## TiWAl6 (C2/m), (010) surface, 9.5 Å film
PW91 results
near-Fermi-level density of states (DOS, window half-width ≈ 0.2 eV): 0.527 states/eV per atom

## ZrRuSi2 (Pmc21)
DFT (PBE) results
near-Fermi-level density of states (DOS, window half-width ≈ 0.2 eV): 0.467 states/eV per atom

## MoGe (P6/mmm), (10-10) facet, d_slab = 15.6 Å
DFT (PBE) results
near-Fermi-level density of states (DOS, window half-width ≈ 0.2 eV): 0.643 states/eV per atom

## YPt2Si2 (P4/nmm), (100) facet, d_slab = 8.4 Å
DFT (LDA) results
remark: doubtful
near-Fermi-level density of states (DOS, window half-width ≈ 0.2 eV): 0.354 states/eV per atom

## CoAl6, film, in (001) orientation,, roughly 13 angstroms thick
DFT (r2SCAN) results
near-Fermi-level density of states (DOS, window half-width ≈ 0.2 eV): 0.400 states/eV per atom

## HgLiTe (Pnma), (100) facet, d_slab = 11.8 Å
DFT (r2SCAN) results
remark: doubtful: the cells may differ in a second way, such as a distortion that only some of them made, so their differences needn't come from the stated change
near-Fermi-level density of states (DOS, window half-width ≈ 0.2 eV): 0.101 states/eV per atom

## Ta2C, film, in (10-10) orientation,, ~8 Å thick, outermost Ta replaced by W
WC results
near-Fermi-level density of states (DOS, window half-width ≈ 0.2 eV): 0.644 states/eV per atom

## CdMnTe2 (P-3m1), (10-10) facet, d_slab = 14.7 Å
DFT (PBEsol) results
remark: not the ground state
near-Fermi-level density of states (DOS, window half-width ≈ 0.2 eV): 0.272 states/eV per atom
spin polarization around the Fermi energy: 0.05 %
maximum site-projected spin moment: 4.361 Bohr magnetons

## TaNbN2 (Pmc21)
DFT (PBE) results
near-Fermi-level density of states (DOS, window half-width ≈ 0.2 eV): 0.295 states/eV per atom

## Fe2CoPd (P4/mmm)
DFT (PBE) results
near-Fermi-level density of states (DOS, window half-width ≈ 0.2 eV): 0.690 states/eV per atom
⟨v_F⟩: 3.477 10⁵ m/s
spin polarization around the Fermi energy: -58.29 %
Hill shear modulus: 73.64 GPa
isotropic Young's modulus in the Voigt–Reuss–Hill (VRH) scheme: 193.6 GPa
elastic tensor component C11: 274.9 GPa

## Sr2VO4, (001) film, about 13 Å thick, with Pb for the outermost Sr
DFT (PBEsol) results
near-Fermi-level density of states (DOS, window half-width ≈ 0.2 eV): 0.394 states/eV per atom
spin polarization around the Fermi energy: 84.19 %
maximum site-projected spin moment: 0.705 Bohr magnetons

## MgCuAl2 (Cmcm), (010) facet, d_slab = 9.2 Å
PBE+D4 results
remark: doubtful
near-Fermi-level density of states (DOS, window half-width ≈ 0.2 eV): 0.407 states/eV per atom

## ScNi2Si2 (I4/mmm)
DFT (PBEsol) results
near-Fermi-level density of states (DOS, window half-width ≈ 0.2 eV): 0.688 states/eV per atom

## D019 Ti3In
revPBE results
remark: doubtful
near-Fermi-level density of states (DOS, window half-width ≈ 0.2 eV): 0.819 states/eV per atom

## Mo, film, in (111) orientation,, ~8 Å thick, outermost Mo replaced by W
vdW-DF2 results
near-Fermi-level density of states (DOS, window half-width ≈ 0.2 eV): 0.685 states/eV per atom

## Be2MnCo (Fm-3m)
DFT (PBE) results
near-Fermi-level density of states (DOS, window half-width ≈ 0.2 eV): 0.396 states/eV per atom
⟨v_F⟩: 4.644 10⁵ m/s
spin polarization around the Fermi energy: -27.28 %
maximum site-projected spin moment: 2.579 Bohr magnetons

## IrPtSi2 (P21/m), (010) surface, 5.3 Å film
DFT (PBE) results
near-Fermi-level density of states (DOS, window half-width ≈ 0.2 eV): 0.435 states/eV per atom

## AuCu2Sn (Ama2), (100) facet, d_slab = 4.4 Å
PW91 results
near-Fermi-level density of states (DOS, window half-width ≈ 0.2 eV): 0.443 states/eV per atom

## full-Heusler Co2FeSi
DFT (PBE) results
remark: doubtful
near-Fermi-level density of states (DOS, window half-width ≈ 0.2 eV): 0.792 states/eV per atom
spin polarization around the Fermi energy: -53.34 %

## WC-type MoN
DFT (r2SCAN) results
near-Fermi-level density of states (DOS, window half-width ≈ 0.2 eV): 0.533 states/eV per atom
⟨v_F⟩: 6.453 10⁵ m/s

## CoSe (P63/mmc), (10-10) facet, d_slab = 12.3 Å
DFT (PBE) results
near-Fermi-level density of states (DOS, window half-width ≈ 0.2 eV): 0.888 states/eV per atom

## RuPt (P-6m2), (11-20) facet, d_slab = 6.9 Å
DFT (PBEsol) results
near-Fermi-level density of states (DOS, window half-width ≈ 0.2 eV): 1.513 states/eV per atom

## FeSb2 (Pnnm), (010) surface, 12.9 Å film
DFT (r2SCAN) results
remark: doubtful
near-Fermi-level density of states (DOS, window half-width ≈ 0.2 eV): 0.318 states/eV per atom

## ZrTiTe4 (P2/m), two-dimensional crystal, 1-layer-thick film
DFT (LDA) results
remark: doubtful
near-Fermi-level density of states (DOS, window half-width ≈ 0.2 eV): 0.351 states/eV per atom